Simulation summary

Q: What does vdW-DF3-opt2 give for Na₅Al₃F₁₄ [P4/mnc, #128]?
A: The energy of formation is -3.39 eV per atom.
In the lab, it shows a formation enthalpy of -7581.4 kJ/mol (chiolite, single crystal, 298.15 K, solid-electrolyte emf).